Simulation summary

r2SCAN+rVV10 predicts that Ba$_{2}$BiCdO$_{6}$ [R-3] has a density of 7.54 g/cm³, an energy above competing phases of 60 meV/atom, a cohesive energy of 4.46 eV/atom and a states at Fermi level of 0.36 per eV per atom.